DFT results

Compound  Case  Functional  Remark  Result
tetragonal P42/nmc Hf0.5Zr0.5O2 with Ca substituting 6.25% of the cation sites and charge-compensating vacancies on 3.12% of the O sites  relaxed lattice parameters and positions (zero stress), one Hf15Zr15Ca2O62 SQS, no configurational averaging  r2SCAN+rVV10  the tetragonal cell is distorted, and is tetragonal only on average  average AIM (Bader) charge of Ca 1.60 e; average AIM (Bader) charge of Hf 2.73 e; average AIM (Bader) charge of Zr 2.69 e; average AIM (Bader) charge of O -1.36 e
the gas-phase dissociation ZrCl3(StBu)⁺ → ZrCl2(StBu) + Cl⁺  -  ωB97M-V//ωB97X-D3(BJ)  not checked against measurements  reaction energy for dissociation at 0 K 9.04 eV